According to r2SCAN meta-GGA, clinocervantite (O2Sb) has an average electron effective mass of 0.82 m_0.
At the r2SCAN meta-GGA level, HgO4Si2 (F-43m) shows an average electron effective mass of 0.73 m_0.
According to r²SCAN+rVV10, IPtY (R-3m) has an average electron effective mass of 0.99 m_0.
According to r2SCAN meta-GGA, MnNaP (P4/nmm) has an average electron effective mass of 1.47 m_0.